Computed values

Mo3Sc4Ge (Im-3m, No. 229); a learned potential, harmonic, on a structure that the potential relaxed and DFT didn't; lowest optical phonon at Γ (negative if imaginary) by a learned potential: -56 cm⁻¹; highest phonon at Γ without the LO shift by a learned potential: 269 cm⁻¹; lowest phonon among the waves that double the cell (negative if imaginary) by a learned potential: -56 cm⁻¹; most imaginary phonon (negative, or 0 if there is none) by a learned potential: -57 cm⁻¹; top of the phonon spectrum by a learned potential: 269 cm⁻¹
Sc3Mg3Pd2Ag (P-62m); a learned potential, harmonic, on a structure that the potential relaxed and DFT didn't; lowest optical phonon at Γ (negative if imaginary) by a learned potential: 83 cm⁻¹; highest phonon at Γ without the LO shift by a learned potential: 300 cm⁻¹; lowest phonon among the waves that double the cell (negative if imaginary) by a learned potential: 12 cm⁻¹; most imaginary phonon (negative, or 0 if there is none) by a learned potential: 0 cm⁻¹; top of the phonon spectrum by a learned potential: 300 cm⁻¹; mean phonon frequency by a learned potential: 160 cm⁻¹
titanium monoboride (TiB) (Cmcm, No. 63); PET-MAD, harmonic, on a structure that the potential relaxed and DFT didn't; lowest optical phonon at Γ (negative if imaginary) by a learned potential: 289 cm⁻¹; highest phonon at Γ without the LO shift by a learned potential: 710 cm⁻¹; lowest phonon among the waves that double the cell (negative if imaginary) by a learned potential: 189 cm⁻¹; most imaginary phonon (negative, or 0 if there is none) by a learned potential: 0 cm⁻¹; top of the phonon spectrum by a learned potential: 713 cm⁻¹; mean phonon frequency by a learned potential: 405 cm⁻¹
Sn2Ru4Ba (I4/mcm, No. 140), element: Sn; PET-MAD, harmonic, on a structure that the potential relaxed and DFT didn't; lowest optical phonon at Γ (negative if imaginary) by a learned potential: 58 cm⁻¹; highest phonon at Γ without the LO shift by a learned potential: 247 cm⁻¹; lowest phonon among the waves that double the cell (negative if imaginary) by a learned potential: 37 cm⁻¹; most imaginary phonon (negative, or 0 if there is none) by a learned potential: 0 cm⁻¹; top of the phonon spectrum by a learned potential: 259 cm⁻¹; mean phonon frequency by a learned potential: 132 cm⁻¹
Pd2NaH2 (I4/mmm, No. 139), element: H; PET-OMAD, harmonic (on a structure that the potential relaxed and DFT didn't); lowest optical phonon at Γ (negative if imaginary) by a learned potential: 56 cm⁻¹; highest phonon at Γ without the LO shift by a learned potential: 813 cm⁻¹; lowest phonon among the waves that double the cell (negative if imaginary) by a learned potential: 27 cm⁻¹; most imaginary phonon (negative, or 0 if there is none) by a learned potential: 0 cm⁻¹; top of the phonon spectrum by a learned potential: 872 cm⁻¹; mean phonon frequency by a learned potential: 367 cm⁻¹
SnPb2F6 (P4/nmm, No. 129); a learned potential, harmonic, on a structure that the potential relaxed and DFT didn't; lowest optical phonon at Γ (negative if imaginary) by a learned potential: -52 cm⁻¹; highest phonon at Γ without the LO shift by a learned potential: 445 cm⁻¹; lowest phonon among the waves that double the cell (negative if imaginary) by a learned potential: -76 cm⁻¹; most imaginary phonon (negative, or 0 if there is none) by a learned potential: -76 cm⁻¹; top of the phonon spectrum by a learned potential: 483 cm⁻¹
phase III potassium nitrate; PET-MAD, harmonic (on a structure that the potential relaxed and DFT didn't); lowest optical phonon at Γ (negative if imaginary) by a learned potential: 121 cm⁻¹; highest phonon at Γ without the LO shift by a learned potential: 1339 cm⁻¹; lowest phonon among the waves that double the cell (negative if imaginary) by a learned potential: 61 cm⁻¹; most imaginary phonon (negative, or 0 if there is none) by a learned potential: 0 cm⁻¹; top of the phonon spectrum by a learned potential: 1421 cm⁻¹; mean phonon frequency by a learned potential: 472 cm⁻¹
Pt4SrSi4 (I422, No. 97), element: Sr; PET-MAD, harmonic (on a structure that the potential relaxed and DFT didn't); lowest optical phonon at Γ (negative if imaginary) by a learned potential: 37 cm⁻¹; highest phonon at Γ without the LO shift by a learned potential: 414 cm⁻¹; lowest phonon among the waves that double the cell (negative if imaginary) by a learned potential: 31 cm⁻¹; most imaginary phonon (negative, or 0 if there is none) by a learned potential: 0 cm⁻¹; top of the phonon spectrum by a learned potential: 447 cm⁻¹; mean phonon frequency by a learned potential: 188 cm⁻¹
diselenium dichloride (Se2Cl2) (Pcca, No. 54); PET-MAD, harmonic (on a structure that the potential relaxed and DFT didn't); lowest optical phonon at Γ (negative if imaginary) by a learned potential: 17 cm⁻¹; highest phonon at Γ without the LO shift by a learned potential: 361 cm⁻¹; lowest phonon among the waves that double the cell (negative if imaginary) by a learned potential: 13 cm⁻¹; most imaginary phonon (negative, or 0 if there is none) by a learned potential: 0 cm⁻¹; top of the phonon spectrum by a learned potential: 364 cm⁻¹; mean phonon frequency by a learned potential: 133 cm⁻¹
Ti4CaBa3O12 (I4mm, No. 107); a learned potential, harmonic, on a structure that the potential relaxed and DFT didn't; lowest optical phonon at Γ (negative if imaginary) by a learned potential: -51 cm⁻¹; highest phonon at Γ without the LO shift by a learned potential: 798 cm⁻¹; lowest phonon among the waves that double the cell (negative if imaginary) by a learned potential: 43 cm⁻¹; most imaginary phonon (negative, or 0 if there is none) by a learned potential: -51 cm⁻¹; top of the phonon spectrum by a learned potential: 819 cm⁻¹
Tl2AcSr (Amm2, No. 38); PET-MAD, harmonic, on a structure that the potential relaxed and DFT didn't; lowest optical phonon at Γ (negative if imaginary) by a learned potential: 47 cm⁻¹; highest phonon at Γ without the LO shift by a learned potential: 108 cm⁻¹; lowest phonon among the waves that double the cell (negative if imaginary) by a learned potential: 22 cm⁻¹; most imaginary phonon (negative, or 0 if there is none) by a learned potential: 0 cm⁻¹; top of the phonon spectrum by a learned potential: 113 cm⁻¹; mean phonon frequency by a learned potential: 69 cm⁻¹
lithium tetrafluoroborate (LiBF4) (Cmcm, No. 63); a learned potential, harmonic, on a structure that the potential relaxed and DFT didn't; lowest optical phonon at Γ (negative if imaginary) by a learned potential: 50 cm⁻¹; highest phonon at Γ without the LO shift by a learned potential: 1141 cm⁻¹; lowest phonon among the waves that double the cell (negative if imaginary) by a learned potential: 46 cm⁻¹; top of the phonon spectrum by a learned potential: 1259 cm⁻¹; mean phonon frequency by a learned potential: 449 cm⁻¹; ratio of the lowest phonon gap's upper edge to its lower (1 if there is no gap) by a learned potential: 1.14